Calculated properties

harmonic transition-state theory on rev-vdW-DF2 gives the reaction AlH3(N(CH3)3)* → AlH2(N(CH3)3)* + H* on Mo(110) precovered with 2.9 (CH3)3CN per nm² (A = 1.75 nm²) (remark: this method missed its lab check on clean surfaces' barriers; it may split as it lands; may be too fast, as any rise to the separated fragments isn't counted) a log10 of the forward rate constant in s⁻¹ (200 °C) of 11.9, a log10 of the forward rate constant in s⁻¹ (300 °C) of 12.2 and a log10 of the forward rate constant in s⁻¹ (400 °C) of 12.4.

harmonic transition-state theory on optB88-vdW//rev-vdW-DF2 predicts that hydrogen transfer to the surface (AlH(CH₃)₂* → Al(CH₃)₂* + H*) on θ-CuAl₂(001) with Al termination and an initial Cl adatom density of 9.6 nm⁻² (A = 1.46 nm²) (remark: the same calculation in rev-vdW-DF2 missed its lab check on clean surfaces' barriers; the surface itself rearranges; the layer rearranges into a higher form than its reference, and a lower one may exist; the layer has a lower arrangement that the search missed; may include a further rebuilding of the surface) has a log10 of the forward rate constant in s⁻¹ (200 °C) of 9.4, a log10 of the forward rate constant in s⁻¹ (300 °C) of 9.9 and a log10 of the forward rate constant in s⁻¹ (400 °C) of 10.2.

harmonic transition-state theory on optB88-vdW//rev-vdW-DF2 predicts that the surface reaction HCOOH_ads → COOH_ads + H_ads on Ir(111) with 3.9 × 10¹⁴ cm⁻² of preadsorbed CO (A = 1.03 nm²) (remark: the same calculation in rev-vdW-DF2 missed its lab check on clean surfaces' barriers) has a log10 of the forward rate constant in s⁻¹ (200 °C) of 4.3, a log10 of the forward rate constant in s⁻¹ (300 °C) of 5.8, a log10 of the forward rate constant in s⁻¹ (400 °C) of 6.8 and a log10 of the backward rate constant in s⁻¹ (300 °C, per site at unit coverages) of 2.2.

harmonic transition-state theory on r2SCAN+rVV10//rev-vdW-DF2 predicts that the reaction Ru(CH3)Cp(CO)2* + O* → Ru(CH3)Cp(CO)* + CO2* on Ru(0001) precovered with 10.1 O per nm² (1.59 nm² cell) (remark: the same calculation in rev-vdW-DF2 missed its lab check on clean surfaces' barriers; the barrier may be too high, as the path starts above the reactants' lowest state; the barrier may be too low, as DFT didn't follow the whole path; DFT didn't follow the whole path; may be too fast, as any rise to the separated fragments isn't counted) has a log10 of the forward rate constant in s⁻¹ (200 °C, per site at unit coverages) of -9.1, a log10 of the forward rate constant in s⁻¹ (300 °C, per site at unit coverages) of -5.0 and a log10 of the forward rate constant in s⁻¹ (400 °C, per site at unit coverages) of -2.1.

harmonic transition-state theory on rev-vdW-DF2 predicts that Al(C₂H₅)Cl₂(a) → Al(C₂H₅)Cl(a) + Cl(a) on the Al-terminated (100) face of NiAl (remark: this method missed its lab check on barriers) has a log10 of the forward rate constant in s⁻¹ (200 °C) of 10.6, a log10 of the forward rate constant in s⁻¹ (300 °C) of 11.0, a log10 of the forward rate constant in s⁻¹ (400 °C) of 11.3, a log10 of the backward rate constant in s⁻¹ (300 °C, per site at unit coverages) of 10.7 and a log10 of the reaction probability per collision from the gas (300 °C) of 0.0.

harmonic transition-state theory on RPBE//rev-vdW-DF2 gives the reaction AlH2(EtCp)* → AlH2* + (EtCp)* on Al/Ru-terminated RuAl(110) (remark: an adsorbate's ring lies on the surface, and has nearly left its metal; close to its periodic image, so may depend on the cell's size; the barrier may be too low, as DFT didn't follow the whole path) a log10 of the forward rate constant in s⁻¹ (200 °C) of 1.9, a log10 of the forward rate constant in s⁻¹ (300 °C) of 3.9 and a log10 of the forward rate constant in s⁻¹ (400 °C) of 5.3.

harmonic transition-state theory on RPBE//rev-vdW-DF2 gives the reaction Rh(EtCp)(CO)2* + O* → Rh(EtCp)(CO)* + CO2* on Rh(111) precovered with 7.6 O per nm² (1.57 nm² cell) (remark: the layer rearranges into a higher form than its reference, and a lower one may exist; the layer has a lower arrangement that the search missed; the search may have missed a lower arrangement of the layer; may be too fast, as any rise to the separated fragments isn't counted) a log10 of the forward rate constant in s⁻¹ (200 °C, per site at unit coverages) of -1.2, a log10 of the forward rate constant in s⁻¹ (300 °C, per site at unit coverages) of 1.2 and a log10 of the forward rate constant in s⁻¹ (400 °C, per site at unit coverages) of 2.9.

harmonic transition-state theory on optB88-vdW//rev-vdW-DF2 predicts that the reaction Hf(N(CH3)2)4* + H* → Hf(N(CH3)2)3* + HN(CH3)2* on Si-terminated HfSi(210) (axes b < c < a) (remark: the same calculation in rev-vdW-DF2 missed its lab check on barriers; the saddle is only one stage's, and another may be higher; DFT didn't follow the whole path) has a log10 of the forward rate constant in s⁻¹ (200 °C, per site at unit coverages) of 1.7, a log10 of the forward rate constant in s⁻¹ (300 °C, per site at unit coverages) of 3.7, a log10 of the forward rate constant in s⁻¹ (400 °C, per site at unit coverages) of 5.1 and a log10 of the backward rate constant in s⁻¹ (300 °C, per site at unit coverages) of -4.4.

harmonic transition-state theory on r2SCAN+rVV10//rev-vdW-DF2 gives the reaction COH* → OH* + C* on Al-terminated Ni2Al3(10-11) (remark: the same calculation in rev-vdW-DF2 missed its lab check on barriers) a log10 of the forward rate constant in s⁻¹ (200 °C) of 11.4, a log10 of the forward rate constant in s⁻¹ (300 °C) of 11.5, a log10 of the forward rate constant in s⁻¹ (400 °C) of 11.6 and a log10 of the backward rate constant in s⁻¹ (300 °C, per site at unit coverages) of -10.0.

harmonic transition-state theory on RPBE//rev-vdW-DF2 gives the splitting of surface-bound SiH₃N(CH₃)₂ into surface-bound SiH₂N(CH₃)₂ and H on the Ni/Si-terminated (111) face of NiSi already carrying 2.6 PF₃ adsorbates per square nanometer (A = 1.16 nm²) (remark: the layer rearranges into a higher form than its reference, and a lower one may exist; an adsorbed state may be short-lived; the saddle has no imaginary mode on a rigid slab; may be too fast, as any rise to the separated fragments isn't counted; the reactant is unbound in this method, so this means little) a log10 of the forward rate constant in s⁻¹ (200 °C) of 6.2, a log10 of the forward rate constant in s⁻¹ (300 °C) of 7.3 and a log10 of the forward rate constant in s⁻¹ (400 °C) of 8.1.

harmonic transition-state theory on r2SCAN+rVV10//rev-vdW-DF2 predicts that H loss from TaH₃* to give TaH₂* and H* on the N-terminated (10-11) facet of epsilon-TaN (remark: the same calculation in rev-vdW-DF2 missed its lab check on barriers) has a log10 of the forward rate constant in s⁻¹ (200 °C) of 5.8, a log10 of the forward rate constant in s⁻¹ (300 °C) of 7.0, a log10 of the forward rate constant in s⁻¹ (400 °C) of 7.9 and a log10 of the backward rate constant in s⁻¹ (300 °C, per site at unit coverages) of 5.6.

harmonic transition-state theory on r2SCAN+rVV10//rev-vdW-DF2 gives the reaction CH* → C* + H* on Al-terminated γ-TiAl(110) precovered with 15.3 Al per nm² (1.37 nm² cell) (remark: the same calculation in rev-vdW-DF2 missed its lab check on clean surfaces' barriers; the slab's lower magnetic state isn't used) a log10 of the forward rate constant in s⁻¹ (200 °C) of -2.3, a log10 of the forward rate constant in s⁻¹ (300 °C) of 0.4, a log10 of the forward rate constant in s⁻¹ (400 °C) of 2.4 and a log10 of the backward rate constant in s⁻¹ (300 °C, per site at unit coverages) of -3.4.